{"compound": "Mo2CaBaO8", "space_group": "I-4", "method": "PET-OMat-S (machine-learned potential)", "incompressibility [GPa]": 61}
{"compound": "α-Bi2Se3", "system": "nanosheet, 2-layer stack", "method": "HSE06@PBE", "IP [eV]": 5.78}
{"compound": "AlSb", "space_group": "F-43m", "system": "(110) surface, 17.6 Å film", "experiment": "electron affinity = 3.6 eV (single crystal, (110) face, 300 K)", "method": "LDA", "conduction band minimum below the vacuum level [eV]": 4.30}
{"compound": "Zr3CN2", "space_group": "P-1", "system": "Si substituting for C, 1 in 4", "method": "PBE", "unit-cell edge length a [angstrom]": 3.324, "cell length b [angstrom]": 5.757, "lattice constant c [angstrom]": 8.784, "⟨d_NN⟩ (dopant site, 6-fold coordination) [angstrom]": 2.476, "relative change in volume per atom [%]": 4.117}
{"compound": "AlB2-type MgB2", "space_group": "P6/mmm", "system": "neutral interstitial H, 24-atom cell, B-rich growth conditions", "method": "MACE-MPA-0 (machine-learned potential)", "ΔE_f [eV]": 0.56}
{"compound": "NiS", "system": "sheet", "method": "PBE", "unit-cell edge length a [angstrom]": 3.787, "mean NN distance [angstrom]": 2.215, "vertical distance between the top and bottom atoms [angstrom]": 2.300, "Ni–neighbour distance averaged over the 4 closest atoms [angstrom]": 2.215}
{"compound": "MoSiC2", "space_group": "P63mc", "method": "PBE", "D(E) averaged from about 0.4 eV below to about 0.4 eV above E_F [states/eV per atom]": 0.463}
{"compound": "NiTiSi2", "space_group": "P4/mmm", "system": "Zr replacing Ti, 25% Zr substitution", "method": "PBEsol", "unit-cell edge length a [angstrom]": 3.809, "lattice constant c [angstrom]": 3.555, "⟨d_NN⟩ (dopant site, 12-fold coordination) [angstrom]": 2.702, "relative change in volume per atom [%]": 3.764}
{"compound": "BaAl4", "space_group": "I4/mmm", "system": "(100) surface, 11.3 Å film", "method": "PBEsol", "calculated band gap [eV]": 0.00}
{"compound": "Cr4AlCuS8", "space_group": "I-4m2", "system": "Sb replacing S (next to 3 Cr and 1 Cu), site fraction 1/16", "method": "RPBE", "total spin magnetic moment of the cell [Bohr magnetons]": 22.99, "largest local spin magnetic moment μ_spin [Bohr magnetons]": 2.772}
{"compound": "ordered HgS0.5Se0.5", "space_group": "P3m1", "system": "Ga replacing Hg (site 3 of 6), site fraction 1/18", "method": "PBEsol", "calculated energy gap between occupied and unoccupied states [eV]": 0.000}
{"compound": "InGa5N6", "space_group": "R3", "system": "Ni substituting for Ga (site 3 of 3), 1 in 10", "method": "PBEsol", "calculated energy gap between occupied and unoccupied states [eV]": 0.047}
{"compound": "Hg3Li", "space_group": "P63/mmc", "system": "neutral Hg vacancy, 24-atom cell", "method": "PBE", "D(E) averaged from about 0.4 eV below to about 0.4 eV above E_F [states/eV per atom]": 0.320}
{"compound": "GeSe", "system": "C substituting for Ge in a sheet, under +0.75% of biaxial strain in its plane, 1 in 16", "method": "HSEsol", "conduction band minimum below the vacuum level [eV]": 4.01}
{"compound": "(100) ramsdellite MnO2 surface", "space_group": "Pnma", "system": "18.1 Å thick layer", "experiment": "bulk MnO2 (β, P42/mnm): band gap = 0.26 eV", "method": "PBE+U", "remark": "not the ground state", "calculated band gap [eV]": 0.00}
{"compound": "GeSnSi2O8", "space_group": "P2/m", "method": "rigid-ion Morse (force field)", "ω_max(Γ) of the simulation cell [1/cm]": 969.6, "formation energy referenced to the P2/m phases of GeSi3O8 and GeSn3O8 [meV per atom]": 47.06}
{"compound": "GaIn2Sc3N6", "space_group": "R3", "method": "PBE", "electron band mass [m_0]": 0.20}
{"compound": "(11-20) ordered KCl0.5Br0.5 surface", "space_group": "R-3m", "system": "4.4 Å thick layer", "method": "LDA", "IP [eV]": 6.06}
{"compound": "(10-10) NiRu surface", "space_group": "R-3m", "system": "6.1 Å thick layer", "method": "PW91", "D(E) averaged from about 0.2 eV below to about 0.2 eV above E_F [states/eV per atom]": 1.839}
{"compound": "(11-20) In5N2As3 surface", "space_group": "R3m", "system": "4.0 Å thick layer", "method": "r2SCAN", "calculated E_g (direct) [eV]": 1.713}
{"compound": "NbScSi2", "space_group": "Pmn2_1", "method": "PBE", "formation energy [eV/atom]": -0.74}
{"compound": "VO2", "space_group": "Pnma", "method": "PBEsol", "unit-cell edge length a [angstrom]": 5.865, "cell length b [angstrom]": 3.795, "lattice constant c [angstrom]": 8.380}
{"compound": "PdLi", "system": "(11-20) surface slab, roughly 10 Å in thickness, outermost Li sites occupied by Cd", "method": "PBEsol", "electron work function [eV]": 4.35}
{"compound": "SnLiKN2", "space_group": "P-4m2", "system": "In replacing Sn, 16.7% In substitution", "method": "B3LYP", "remark": "doubtful", "calculated maximum gap around the Fermi energy [eV]": 0.936}